compound & space group & case & method & remark & specific surface energy [J m⁻²] \\
\hline
(113)-oriented CrRu4Ga2Al surface & P4/mmm, No. 123 & - & DFT (r2SCAN) & - & 2.42 \\
(01-11)-oriented Nb2W6Mn surface & P-3m1, No. 164 & - & DFT (r2SCAN) & - & 3.27 \\
(001)-oriented Ni3Pd4Ag surface & P4/mmm, No. 123 & - & DFT (r2SCAN) & - & 1.31 \\
(001)-oriented BaMn2N2 surface & I4/mmm, No. 139 & - & DFT (r2SCAN) & may be polar & 1.34 \\
(11-22)-oriented C14 Laves phase TaFe2 surface & - & - & DFT (r2SCAN) & - & 2.87 \\
MgMo3Co4Ge4 & P-43m & (210) surface, no spin & r²SCAN+rVV10 & - & 2.76 \\
(111)-oriented Zr3V3C surface & Fd-3m, No. 227 & - & DFT-PBEsol & - & 2.07 \\
(110)-oriented Sc2Mn3Co surface & Cmcm, No. 63 & - & DFT (r2SCAN) & - & 1.60 \\
ScHfFe6 & P-6m2 & (10-12) surface & DFT (r2SCAN) & - & 2.35 \\
(10-11)-oriented ordered Zr0.25Ti0.75Mn2 surface & P3m1, No. 156 & no spin & DFT-PBEsol & - & 3.28 \\
(01-12)-oriented MnIr4Ga surface & P-3m1, No. 164 & - & DFT (r2SCAN) & - & 1.83 \\
(0001)-oriented Ti2Nb7MoTe16 surface & P-6m2, No. 187 & - & DFT (r2SCAN) & - & 0.48 \\